With r2SCAN, we obtain for the point defect V_Mg^× in magnesium pyrosulfate [P-1, no. 2] (Mg-rich environment, lattice site 1h, frac. coords 0.5 0.5 0.5) an unrelaxed formation energy E_f of 11.57 eV and a change in net magnetic moment of 2 Bohr magnetons.
With r2SCAN, we obtain for a dilute Sn solute in MgPd2Sb [Fm-3m] (remark: it replaces Sb) a ΔH_sol at saturation of 0.01 eV and a solute misfit volume of -1.3 Å³ per solute atom.
Calculations on the point defect S_Sb in antimony thiophosphate [P-1, no. 2] (2i Wyckoff site with reduced coordinates (0.14, 0.98, 0.34)) with DD-RSH-CAM (remark: further charges may be stable) yield a transition level ε(1+/1-) measured from the VBM of 1.13 eV and a transition level ε(1+/1-) measured down from the CBM of 2.09 eV.
With r2SCAN, we obtain for the (0001) surface of LaNi2Si [R-3m] (ending in La over Ni) an electron work function of 3.13 eV.
Calculations on the Ba2LaCu2CoO7 (010) surface [Pmmm, no. 47] (Ba2LaO3-terminated, with Cu2CoO4 beneath and, on the other side, Cu2CoO4-terminated, with Ba2LaO3 beneath) with r2SCAN yield a surface energy γ̄ (mean of top and bottom surfaces) of 0.97 J/m2 and a directionally averaged mean tensile surface stress f of 2.1 N/m.
Calculations on the (211) surface of Ca3Ni4In4 [I-43m] (ending in Ca (out of CaNiIn) over In) with r2SCAN yield an electron work function of 3.16 eV.
Calculations on the MnCu3 (110) surface [Pm-3m, no. 221] (terminated by half a layer of Cu, with MnCu beneath) with r2SCAN yield a μ_loc (topmost Mn atoms) of 4.15 Bohr magnetons.
With r2SCAN with HSE06 band edges, we obtain for the point defect Li_Sr in monoclinic strontium aluminate (Wyckoff position 2a (0.2, 0, 0.03)) (remark: further charges may be stable) an emission linewidth at 300 K for electron capture by the 0 charge state of 0.75 eV.
Calculations on vacancy-mediated Ti self-diffusion in TiW [Fd-3m, no. 227] (path: the easiest) with r2SCAN on a learned potential's paths yield an activation energy for migration of 0.49 eV.
With DD-RSH-CAM, we obtain for As vacancy in Ba2CaAl2As4 [C2/m] (site 4i at 0.47 0 0.25) (remark: further charges may be stable) a transition level ε(1+/0) measured from the VBM of 0.89 eV and a transition level ε(1+/0) measured down from the CBM of 0.01 eV.
With r2SCAN, we obtain for the Cu4Ti7S16 (0001) surface [R3m, no. 160] (terminated by half a layer of Cu, with Cu, 4 S, 3 Ti, 4 S and Ti beneath) an electron work function of 4.94 eV.
With r2SCAN, we obtain for the (001) surface of CaGa4 [C2/m] (ending in half a plane of Ca over Ga) an electron work function of 3.52 eV.
With r2SCAN+rVV10 with HSE06 band edges, we obtain for the point defect Te_Zn in MgZn2Te3 [Cc, no. 9] (Wyckoff position 4a (0.0, 0.25, 0.5)) an emission FWHM at 300 K for hole capture in charge state -1 of 0.45 eV.
Calculations on a neutral I vacancy in CsI (CsCl-type, charge 0, unpaired electrons: 1) with HSE06 (remark: this method missed its lab check) yield a formation energy with respect to 1/2 I2 in the gas phase of 3.83 eV.
With r2SCAN+rVV10, we obtain for the MgCd3Te4 (001) surface [Amm2, no. 38] (terminated by half a layer of Cd, with 2 Te beneath, from the bulk band edges) an electron affinity (EA) of 3.94 eV.
With r2SCAN, we obtain for a random mixed crystal of Nb1.5Cr1.5B4 [Immm, no. 71] an atomic volume of 9.5 A^3/atom.